1T-hafnium diselenide [P-3m1], two-dimensional (2D) nanosheet, 5-layer slab
functional: PBE+D3(BJ)
electron affinity: 5.09 eV

TiZrHfSe6 [R3], two-dimensional (2D) nanosheet, 1 monolayer
functional: rev-vdW-DF2
electron affinity: 5.45 eV

In3PAsSb [P3m1], (11-20) facet, d_slab = 4.4 Å
functional: GGA-PBE
electron affinity: 3.63 eV

LaOBiS2 [P4/nmm], two-dimensional (2D) nanosheet, 1 monolayer
functional: LDA
electron affinity: 4.63 eV

NaKSe [Pnma], (001) facet, d_slab = 8.8 Å
functional: GGA-PBE
electron affinity: 1.57 eV

BaNa2S2 [P-3m1], (11-20) surface, 9.1 Å film
functional: HSE06@PBE
electron affinity: 1.71 eV

LaBC [I4mm], (100) facet, d_slab = 9.9 Å
functional: LDA+SOC
electron affinity: 2.15 eV

barium zinc fluoride (BaZnF4) [Cmc21], (010) facet, d_slab = 21.8 Å
functional: r²SCAN
electron affinity: 2.15 eV

WSSe [Cm], two-dimensional (2D) nanosheet, 2-layer slab
functional: HSE06@PBE
remark: doubtful
electron affinity: 3.69 eV

molybdenum diselenide (MoSe2), two-dimensional (2D) nanosheet
functional: r²SCAN
electron affinity: 3.85 eV

ferroelectric orthorhombic zirconia, (100) facet, d_slab = 5.2 Å
functional: r²SCAN
electron affinity: 3.42 eV
experiment: ZrO2 (phase not stated): electron affinity 2.5 eV

ordered WS0.5Se1.5 [P2/m], two-dimensional (2D) nanosheet, 1 monolayer
functional: LDA
remark: doubtful
electron affinity: 3.68 eV

zircon lutetium orthovanadate, (110) facet, d_slab = 5.0 Å
functional: HSE
electron affinity: 4.03 eV

ordered InTe0.5Se0.5, two-dimensional (2D) nanosheet
functional: GGA-PBE
remark: doubtful
electron affinity: 4.31 eV

ordered Ga0.75Al0.25N [P3m1], (11-20) facet, d_slab = 6.4 Å
functional: HSE06@PBE
electron affinity: 3.59 eV

CdSn3O4 [Amm2], sheet, 2 layers
functional: PBE+D3(BJ)
remark: doubtful
electron affinity: 4.32 eV

SnPtS2Se2 [Pm], sheet, 1 layer
functional: GGA-PBEsol
remark: doubtful
electron affinity: 4.91 eV

NaBiSSe [R3m], (11-20) surface, 6.2 Å film
functional: GGA-PBE
electron affinity: 3.94 eV

TlCsI2 [P-3m1], (10-10) facet, d_slab = 18.0 Å
functional: GGA-PBE
electron affinity: 2.68 eV

Ge3C [R3m], (11-20) facet, d_slab = 3.7 Å
functional: GGA-PBEsol
electron affinity: 4.15 eV

ZnMgNF [P-6m2], (11-20) facet, d_slab = 7.0 Å
functional: HSEsol
electron affinity: 2.90 eV

ordered Sr0.5Ca0.5TiO3 [I-42m], (100) facet, d_slab = 8.1 Å
functional: HSE
electron affinity: 3.12 eV

BiSbSeTe2 [C2/m], two-dimensional (2D) nanosheet, 2-layer slab
functional: HSE
electron affinity: 4.43 eV

MoSTe [P-3m1], two-dimensional (2D) nanosheet, 3-layer slab
functional: HSE
remark: doubtful
electron affinity: 3.42 eV

bismuth oxyselenide (Bi2O2Se) [I4/mmm], (101) facet, d_slab = 3.7 Å
functional: HSEsol
electron affinity: 3.36 eV

Ga2AlIn3P3As3 [P31m], (10-10) facet, d_slab = 18.5 Å
functional: GGA-PBE
electron affinity: 4.07 eV

1T-tin diselenide [P-3m1], two-dimensional (2D) nanosheet, 5-layer slab
functional: r²SCAN
electron affinity: 5.34 eV
experiment: SnSe2 (P-3m1): electron affinity 5.18 eV (n-type)

α-SnO [P4/nmm], sheet, 2 layers
functional: PBE+D3(BJ)
electron affinity: 3.52 eV
experiment: SnO (P4/nmm): electron affinity 3.8 eV (printed film about 4 nm thick, UPS)

AlGa2As3 [I-4m2], (100) facet, d_slab = 8.1 Å
functional: LAK
electron affinity: 3.84 eV

Sc3In2N5 [I4/mmm], (110) surface, 6.8 Å film
functional: GGA-PBEsol
electron affinity: 3.36 eV

low quartz (silica), (0001) facet, d_slab = 7.3 Å
functional: HSE06@PBE
electron affinity: 4.34 eV
experiment: SiO2 (phase not stated): electron affinity 0.9 eV

Si2CGe [Pmn21], (100) facet, d_slab = 6.8 Å
functional: LDA
electron affinity: 4.61 eV